Computed values

Q: What does GGA-PBEsol give for the band of the bend of OH bonded to two Al and Ti (mixed with the bend of OH bonded to two Al; the 3rd highest in wavenumber of 4 such; one mode per cell) at the reacting site after the step O-SiMe3* + TiCl4 → O-TiCl3* + SiMe3Cl (earlier: SiMe3(NMe2) binds at O-H and loses NMe2 as HNMe2) on OH-terminated α-Al$_2$O$_3$(0001) with 15.3 bridging OH nm⁻² (cell area 1.4 nm²) (remark: such values missed their lab check in r2SCAN+rVV10; the product may have lower forms)?
A: The harm. freq. is 970 1/cm.

Q: What does harmonic transition-state theory on r2SCAN+rVV10//rev-vdW-DF2 give for CH$_3$CH(CH$_3$)OH* → CH$_3$CH(CH$_2$)OH* + H* on Ir(111) already carrying 2.9 × 10¹⁴ PF$_3$/cm² (surface cell area 1.03 nm²) (remark: the same calculation in rev-vdW-DF2 missed its lab check on clean surfaces' barriers; may be too fast, as any rise to the separated fragments isn't counted)?
A: The log10 of the forward rate constant in s⁻¹ at 200 °C is 6.6, the log10 of the forward rate constant in s⁻¹ at 300 °C is 7.5 and the log10 of the forward rate constant in s⁻¹ at 400 °C is 8.1.